DFT results

Compound, Space group, System, Method, Remark, Result
Ni2NbAl, Fm-3m, r2SCAN structure, DFT-HSE06, the lattice has imaginary phonons at 295 K in one or more functionals, mean Fermi velocity v_F 5.27 ×10⁵ m/s
reaction Ru(EtCp)2* → Ru(cyclo[C(CHCH3)CHCHCHCH])(EtCp)* + H* on Ru(0001) precovered with 5.0 H per nm², -, slab area 1.59 × 10⁻¹⁴ cm² per cell, RPBE//rev-vdW-DF2, the search may have missed a lower arrangement of the layer, "change in transition-state energy from the clean surface, with both energies relative to the gas 0.14 eV"
the gas-phase dissociation IrMe(CO)4 → Ir(CO)4 + CH3, -, -, B2GP-PLYP-D3(BJ)//ωB97X-D3(BJ), not checked against measurements, ΔE_diss(0 K) 2.38 eV
aqueous half-reaction [Cu(C2H3N3)2(H2O)3]²⁺ + e⁻ ⇌ [Cu(C2H3N3)2(H2O)]⁺ + 2 H2O, -, "ligand, in any protonation state: 1,2,4-triazole", ωB97M-V/SMD//B3LYP-D4 with 12 explicit outer waters, the method's mean absolute error on like measurements is 0.19 V, E⁰ vs. standard hydrogen electrode 0.19 V
monoclinic zirconia, "P21/c, no. 14", "Cr substituting for Zr (Cr_Zr), μ_tot(q = +1) = 1 μB, μ_tot(q = 0) = 2 μB", HISS, -, mass-weighted lattice relaxation ΔQ between the +1 and 0 charge states 3.00 amu^½ Å; maximum atomic displacement between charge states +1 and 0 0.28 Å
bare Mo(110), -, "reaction Mo(NtBu)2(NMe2)2 → Mo(NtBu)2(NMe2)* + NMe2* (Mo(NtBu)2(NMe2)2 = bis(tert-butylimido)bis(dimethylamido)molybdenum) at a full inhibitor layer of trimethoxy(propyl)silane (bound by Si(nPr)(OMe)3 → SiC5H13O2* + CH2O* + ½ H2; 2.0 per nm²), less one molecule per cell,, 1.54 nm² cell", r²SCAN+rVV10, "not checked against measurements; the inhibitors move aside, over an unknown barrier", "final-state energy with products adsorbed, relative to reactants at infinite separation -2.13 eV"
pristine Cu(110) after an uptake of 2.8 Cl atoms nm⁻², -, "recoil ejection of Cl from the surface, outermost Cl atom with 2 Cl-Cu bonds to the surface, recoil along the outward surface normal, 0.72 nm² cell, 0 K", r²SCAN+rVV10 on r²SCAN geometries, the same calculation in r2SCAN missed its lab check on differences between elements' cohesive energies, energy to remove a neutral Cl atom to infinity without relaxation 3.88 eV
gas-phase reaction CH3CHNH → CH3CN + H2, -, -, PBE0-D3(BJ), not checked against measurements, enthalpy change for the reaction at 298 K 59.1 kJ mol⁻¹; reaction entropy at 298 K and 1 bar 111 J/(mol K)
tetragonal pentamolybdenum trisilicide, "I4/mcm, no. 140", "jump of one matrix molybdenum atom into an adjacent vacant molybdenum site, 16k → 4b diffusion step between molybdenum sites 3.02 Å apart, Δr = (0.28, 0.08, 0.25) in units of the cell vectors", DFT-r2SCAN, not checked against measurements, energy barrier E_b 3.80 eV; energy barrier for the reverse jump 3.07 eV
germanium-doped β-Ga2O3 (C2/m) at a doping level of 6.3×10²⁰ cm⁻³ (1.67% of the gallium sites), -, "ordered neutral dopants, site CN = 4 (O neighbors), undoped-host lattice (r2SCAN), site sym. m, w/o SOC", TASK on r²SCAN geometries, "not checked against measurements; another form is close in energy, and other methods may prefer it", "Fermi level position above the CBM (pristine host, same electron density, compensating jellium) 0.776 eV"
"dried a-SiO2 surface (strained, exposed Si, 1.4 free OH nm⁻²)", -, "band of the bend of OH bonded to Si (mixed with the Si-O stretch of OH bonded to Si; one mode per cell) at the reacting site before the step O-H* + HfCl4 → O-HfCl3* + HCl, computational cell 1.5 nm² in area", rev-vdW-DF2, "not checked against measurements; one small patch, and a learned potential made the glass", infrared band strength per cell for out-of-plane polarisation 57 km/mol
the reaction MoBr4* + H* → MoBr3* + HBr* on Si-terminated Mo3Si(110), -, -, RPBE//rev-vdW-DF2, "probably too high; only an estimate, as no saddle converged", activation energy E_a (reference: reactants adsorbed separately) 0.93 eV
the gas-phase dissociative electron attachment e⁻ + Si(O)H(OH) → SiO(OH) + H⁻, -, -, PBE0-D3(BJ)//ωB97X-D3(BJ), not checked against measurements, thermochemical threshold E_th(0 K) 2.98 eV
bixbyite In2O3, Ia-3, "C on O's site next to F on O's site, in its lowest form at each charge", DFT-HSE06, the pair may not be bound; not checked against measurements, "variation in defect formation energy with Fermi level at the top of the valence band, charge state +3, isotropic volume change of -1.5% 252 meV; variation in defect formation energy with Fermi level at the top of the valence band, charge state +3, isotropic volume change of +1.5% -261 meV; formation energy relative to the unstrained crystal at -2% biaxial strain in the (001) plane, most stable orientation, defect charge +3, Fermi energy at the valence band edge 193 meV; formation energy relative to the unstrained crystal at +2% biaxial strain in the (001) plane, most stable orientation, defect charge +3, Fermi energy at the valence band edge -464 meV; change in defect formation energy at -1% strain under uniaxial stress along [110] for charge state +3, most favorable orientation, Fermi level at the VBM -16 meV; change in defect formation energy at +1% strain under uniaxial stress along [110] for charge state +3, most favorable orientation, Fermi level at the VBM -79 meV"
gaseous TeMe(vinyl), -, name: methyl(vinyl)tellurium, binary-encounter-Bethe (BEB) theory on Hartree-Fock orbitals with an ωB97M-V threshold, not checked against measurements, Maxwellian electron-impact ionization rate coefficient at T_e = 2 eV 9.7e-16 m³/s; Maxwellian electron-impact ionization rate coefficient at T_e = 3 eV 5.4e-15 m³/s; Maxwellian electron-impact ionization rate coefficient at T_e = 5 eV 2.6e-14 m³/s; Maxwellian electron-impact ionization rate coefficient at T_e = 10 eV 1.1e-13 m³/s
"InGaZnO4 (amorphous, quench rate = 270 K/ps)", -, "O atom (bonded to 3 In and 1 Ga; 2.74 Å from the defect) at an O vacancy holding one H (charge +1; as H on metal; the missing O was bonded to 2 In and 1 Ga; nearest metals Ga at 1.9 Å, In at 2.1 Å, In at 2.5 Å, Ga at 3.5 Å and In at 3.5 Å)", DFT-r2SCAN, such values missed their lab check; a learned potential made the glass, ¹⁷O quadrupole coupling constant (C_Q) 3.13 MHz; quadrupole asymmetry parameter η 0.21
amorphous In-Zn-O with In:Zn = 5:1, -, "In atom (neighbours O at 2.10, 2.15, 2.18 and 2.19 Å; nearest metal In at 3.15 Å; 2.02 Å from the defect) with the most spin in its sphere at an O vacancy (charge +1; the missing O was bonded to 3 In; nearest metals In at 2.0 Å, In at 2.0 Å, In at 2.3 Å, Zn at 3.4 Å and Zn at 3.5 Å)", HSE06 on r²SCAN geometries, a learned potential made the glass; it may ionize in a larger cell; this form is never the stable one in HSE06, s-channel spin population in the atom's projector augmented-wave sphere 0.108 electrons; l = 1 projected spin population in the atom's PAW augmentation sphere 0.057 electrons; local d spin magnetization in the PAW sphere 0.004 electrons
gas-phase reaction LaCl2(NMe2) → LaCl2 + NMe2, -, -, PBE0-D3(BJ), -, La-N bond distance to the departing ligand in the reactant complex 2.192 Å; summed Wiberg-Mayer bond order to the departing ligand 1.12; relaxed bond stiffness (inverse compliance) of the bond being cleaved 224 N/m; QTAIM charge of the leaving ligand in the reactant -0.56 e; vertical electronic dissociation energy (unrelaxed fragments) 372 kJ mol⁻¹
cubic iridium, "Fm-3m, no. 225", "surface step with line direction [010] on the (100) plane, unreconstructed, monatomic height", r²SCAN+rVV10 on rescaled PBEsol geometries, this method missed its lab check, formation energy per unit step length extrapolated to the non-interacting step limit from terrace widths between 5.8 and 13.4 Å 129.7 meV/Å
Si–O bond cleavage in SiF3-OSi(OH)3 (a cluster model of SiO2) by H2SO4 in aqueous solution, -, associative route in 1 M pre-associated etchant with 3 extra explicit solvent waters, ωB97M-V/SMD//B3LYP-D4, "this method missed its lab check; no saddle was found, so a constrained structure stands in for it", Gibbs free energy change at 25 °C from the separated reactants to transition state 1 (Si-O bond-forming step) 36.6 kJ mol⁻¹
tetragonal YGa6, "P4/nbm, no. 125", r2SCAN-relaxed structure, r²SCAN + Boltzmann transport with a constant mean free path, "this method missed its lab check; the bands' parts of the mean Hall coefficient nearly cancel, so unequal scattering could change even its sign; so anisotropic that a polycrystal's value can lie far from the mean", "low-field ordinary Hall constant at 295 K for a field applied along the a direction (positive if hole-like) -5.56 ×10⁻¹⁰ m³/C; ordinary part of the weak-field Hall coefficient at 295 K for H//c (R_H < 0 if electron-like) 1.12 ×10⁻¹⁰ m³/C; low-field ordinary Hall constant at 295 K, averaged over field directions (positive if hole-like) -3.33 ×10⁻¹⁰ m³/C"
trimethylgallium (TMGa) on clean Ti(0001), -, "coverage 0.84 × 10¹⁴ cm⁻², molecular state", r²SCAN+rVV10, "the slab's magnetism is unchecked; the slab's magnetism is probably much exaggerated; at best metastable, as a reacted form is lower in r2SCAN+rVV10; some Bader basins are ill defined", net atoms-in-molecules (Bader) charge on the adsorbate -1.13 e
the gas-phase reaction CHCF → CHC + F, -, -, r²SCAN+rVV10//PBE0-D3(BJ), not checked against measurements, enthalpy change for the reaction at 298 K 542.6 kJ mol⁻¹
"Sn_4/Si(100)-p(2×2), clean, asymmetric dimers", -, non-reacted adsorption configuration, r²SCAN+rVV10, this method missed its lab check; the flat form isn't level, energy of the heaped or upright form less the flat-lying form 1.09 eV